Task: estimate the DFT (r2SCAN) result for D019 Fe3Ga(10-10).
Answer: surface energy per unit area 1.75 J m-2

Task: estimate the r2SCAN+rVV10 result for BaSc2O2(103) in I4/mmm, no. 139.
Answer: surface energy per unit area 0.78 J m-2

Q: What does r2SCAN+rVV10 give for stannite Cu2CdSiTe4(001) in I-42m, no. 121 (remark: may be polar)?
A: The surface energy per unit area is 1.00 J m-2.

Q: What does DFT (r2SCAN) give for ordered In0.5GaAl0.5O3(100) in Cm, no. 8?
A: The surface energy per unit area is 0.73 J m-2.

Task: estimate the DFT (r2SCAN) result for BaSe2S(100) in P21, no. 4.
Answer: surface energy per unit area 0.38 J m-2

Q: What does DFT (r2SCAN) give for Hf3Ta2Ge3(0001) in P63/mcm, no. 193?
A: The surface energy per unit area is 2.12 J m-2.

Task: estimate the DFT (r2SCAN) result for TiVB4(0001) in P6/mmm, no. 191.
Answer: surface energy per unit area 3.85 J m-2

Q: What does r2SCAN+rVV10 give for the (100) surface of Ga5As3Te3 in Pmm2?
A: The surface energy per unit area is 0.63 J m-2.

Task: estimate the DFT (r2SCAN) result for ScZr2Co(001) in Pnma, no. 62 (spin polarization neglected).
Answer: surface energy per unit area 1.77 J m-2

Q: What does r2SCAN+rVV10 give for ordered Hg0.25Cd0.75Te(102) in I-42m, no. 121?
A: The surface energy per unit area is 0.34 J m-2.

Q: What does DFT (r2SCAN) give for the (11-1) surface of Cu2Ta4O11 in C2/c?
A: The surface energy per unit area is 1.15 J m-2.

Task: estimate the DFT (r2SCAN) result for ordered Sr0.25Ca5.75TiO8(110) in Cmmm, no. 65.
Answer: surface energy per unit area 0.72 J m-2

Q: What does DFT (r2SCAN) give for the (110) surface of NiGaAlO4 in P4122 (remark: may be polar)?
A: The surface energy per unit area is 1.89 J m-2.

Task: estimate the DFT (r2SCAN) result for LaPt2Al3(11-20) in P6/mmm, no. 191.
Answer: surface energy per unit area 1.40 J m-2

Task: estimate the DFT (r2SCAN) result for the (100) surface of cubic ReO3 in Pm-3m.
Answer: surface energy per unit area 0.94 J m-2

Q: What does DFT (r2SCAN) give for ScReAl(011) in Imma, no. 74?
A: The surface energy per unit area is 1.91 J m-2.

Q: What does DFT (r2SCAN) give for the (301) surface of Ga2Ti2O7 in P2/m?
A: The surface energy per unit area is 0.94 J m-2.

Task: estimate the DFT (r2SCAN) result for Nb36IrSi23(102) in Pmm2, no. 25.
Answer: surface energy per unit area 2.44 J m-2

Task: estimate the DFT (r2SCAN) result for BaZnO2(11-22) in P3121, no. 152.
Answer: surface energy per unit area 0.93 J m-2

Task: estimate the DFT (r2SCAN) result for Na6CoF8(100) in Fm-3m, no. 225.
Answer: surface energy per unit area 0.38 J m-2

Task: estimate the DFT (r2SCAN) result for LiNbO3-type MgGeO3(0001).
Answer: surface energy per unit area 1.41 J m-2

Task: estimate the DFT (r2SCAN) result for Y2HfN3(010) in Immm, no. 71.
Answer: surface energy per unit area 1.25 J m-2

Q: What does DFT (r2SCAN) give for MgPd2In3(110) in Fd-3m, no. 227?
A: The surface energy per unit area is 0.78 J m-2.

Q: What does DFT (r2SCAN) give for the (201) surface of NbSn in P213?
A: The surface energy per unit area is 1.39 J m-2.

Task: estimate the DFT (r2SCAN) result for Heusler Ru2NbAl(111).
Answer: surface energy per unit area 3.33 J m-2

Q: What does DFT (r2SCAN) give for the (11-1) surface of InIrO4 in P2/c?
A: The surface energy per unit area is 1.03 J m-2.

Q: What does DFT (r2SCAN) give for Mg8Sn(301) in I4/mmm, no. 139?
A: The surface energy per unit area is 0.56 J m-2.

Task: estimate the DFT (r2SCAN) result for the (11-2) surface of Pd6P in P21/c.
Answer: surface energy per unit area 1.50 J m-2

Task: estimate the DFT (r2SCAN) result for the (101) surface of KAsO3 in P-1.
Answer: surface energy per unit area 0.23 J m-2

Q: What does r2SCAN+rVV10 give for Ba2ZnSb2(110) in Ibam, no. 72?
A: The surface energy per unit area is 0.56 J m-2.

Task: estimate the DFT (r2SCAN) result for KTb2CuS4(011) in Cmcm, no. 63.
Answer: surface energy per unit area 0.66 J m-2

Task: estimate the DFT (r2SCAN) result for BaRhGe3(100) in I4mm, no. 107.
Answer: surface energy per unit area 0.82 J m-2